Crystal & Case & Method & Remark & Result \\
\hline
Al(CH$_{3}$)$_{2}$Cl* → Al(CH$_{3}$)$_{2}$* + Cl* step on Al/Ni-terminated NiAl(110) carrying 2.4 preadsorbed acetylacetonate (acac) ligands per nm² & 1.64 nm² cell, acac: acetylacetonate & harmonic transition-state theory on r2SCAN+rVV10//rev-vdW-DF2 & the same calculation in rev-vdW-DF2 missed its lab check on clean surfaces' barriers; the saddle has no imaginary mode on a rigid slab; may be too fast, as any rise to the separated fragments isn't counted & log10 of the rate constant of the forward reaction in s⁻¹ at 200 °C 12.5; log10 of the rate constant of the forward reaction in s⁻¹ at 300 °C 12.6; log10 of the rate constant of the forward reaction in s⁻¹ at 400 °C 12.6; log10 of the unblocked reaction probability per gas-surface encounter at 300 °C (no blocking by the layer) 0.0 \\
the reaction cyclo[C(CH3)CH2CH2CHCH]* → MeCpH* + H* on Ir(100) & MeCpH: 1-methylcyclopentadiene & harmonic transition-state theory on r2SCAN+rVV10//rev-vdW-DF2 & the same calculation in rev-vdW-DF2 missed its lab check on barriers & log10 of the rate constant of the forward reaction in s⁻¹ at 200 °C 13.0; log10 of the rate constant of the forward reaction in s⁻¹ at 300 °C 13.1; log10 of the rate constant of the forward reaction in s⁻¹ at 400 °C 13.1; log10 of the reverse rate constant in s⁻¹ at 300 °C, per site at unit coverages 3.8 \\
cyclo[CCH$_{2}$CHCHCH]* → cyclo[CCHCHCHCH]* + H* on Hf/N-terminated HfN(100) & - & harmonic transition-state theory on r2SCAN+rVV10//rev-vdW-DF2 & the same calculation in rev-vdW-DF2 missed its lab check on barriers & log10 of the rate constant of the forward reaction in s⁻¹ at 200 °C 5.5; log10 of the rate constant of the forward reaction in s⁻¹ at 300 °C 6.9; log10 of the rate constant of the forward reaction in s⁻¹ at 400 °C 7.9; log10 of the reverse rate constant in s⁻¹ at 300 °C, per site at unit coverages -4.4 \\
surface reaction HCOOH(ads) → COOH(ads) + H(ads) on Rh(111) precovered with 1.9 ethylcyclopentadienyl groups per nm² & 1.57 nm² cell & harmonic transition-state theory on RPBE//rev-vdW-DF2 & the reactant is unbound in this method, so this means little & log10 of the rate constant of the forward reaction in s⁻¹ at 200 °C 7.3; log10 of the rate constant of the forward reaction in s⁻¹ at 300 °C 8.3; log10 of the rate constant of the forward reaction in s⁻¹ at 400 °C 9.0 \\
reaction Ti(N(CH3)2)4* + H* → Ti(N(CH3)2)3* + HN(CH3)2* on Si/Ti-terminated C54-TiSi2(131) (axes a < b < c) & - & harmonic transition-state theory on RPBE//rev-vdW-DF2 & only an estimate, as no saddle converged & log10 of the forward rate constant in s⁻¹ at 200 °C, per site at unit coverages 10.7; log10 of the forward rate constant in s⁻¹ at 300 °C, per site at unit coverages 11.4; log10 of the forward rate constant in s⁻¹ at 400 °C, per site at unit coverages 12.0; log10 of the reverse rate constant in s⁻¹ at 300 °C, per site at unit coverages -11.1 \\
surface reaction CH$_{3}$CH$_{2}$CH$_{2}$C* → CH$_{3}$CH$_{2}$CHC* + H* over θ-CuAl$_{2}$(101) (Al/Cu termination) & - & harmonic transition-state theory on RPBE//rev-vdW-DF2 & - & log10 of the rate constant of the forward reaction in s⁻¹ at 200 °C 3.3; log10 of the rate constant of the forward reaction in s⁻¹ at 300 °C 4.9; log10 of the rate constant of the forward reaction in s⁻¹ at 400 °C 6.1; log10 of the reverse rate constant in s⁻¹ at 300 °C, per site at unit coverages 4.3 \\
transfer of a N(CH$_{3}$)$_{2}$ ligand from adsorbed Mo((CH$_{3}$)$_{3}$CN)2(N(CH$_{3}$)$_{2}$)2 to the Mo(321) surface, giving Mo((CH$_{3}$)$_{3}$CN)2(N(CH$_{3}$)$_{2}$)* + N(CH$_{3}$)$_{2}$*, with 5.4 Al atoms per nm² already adsorbed & 1.67 nm² cell & harmonic transition-state theory on rev-vdW-DF2 & this method missed its lab check on clean surfaces' barriers; may be too fast, as any rise to the separated fragments isn't counted & log10 of the rate constant of the forward reaction in s⁻¹ at 200 °C 12.6; log10 of the rate constant of the forward reaction in s⁻¹ at 300 °C 12.7; log10 of the rate constant of the forward reaction in s⁻¹ at 400 °C 12.9; base-10 logarithm of the reactive sticking coefficient at 300 °C 0.0 \\
the reaction CH2CHCH* → CH2CCH* + H* on Al/Rh-terminated RhAl(110) precovered with 5.9 Al(CH3) per nm² & 1.01 nm² cell & harmonic transition-state theory on RPBE//rev-vdW-DF2 & the layer rearranges into a higher form than its reference, and a lower one may exist; an adsorbed state may be short-lived; the barrier may be far too high, as the path may not begin at the reactant's lowest pose; only an estimate, as no saddle converged & log10 of the rate constant of the forward reaction in s⁻¹ at 200 °C 0.0; log10 of the rate constant of the forward reaction in s⁻¹ at 300 °C 2.2; log10 of the rate constant of the forward reaction in s⁻¹ at 400 °C 3.9 \\